Computed values

At the scalar-relativistic r2SCAN level, a two-atom system of uncharged P and Ar in free space (lowest-energy state found, with respect to the isolated atoms) (remark: not checked against measurements) shows an interaction energy (1 Å apart) of 82.66 eV, an interaction energy (1.1 Å apart) of 53.92 eV, an interaction energy (1.2 Å apart) of 35.07 eV, an interaction energy (1.3 Å apart) of 22.95 eV, an interaction energy (1.4 Å apart) of 15.22 eV and an interaction energy (1.5 Å apart) of 10.30 eV.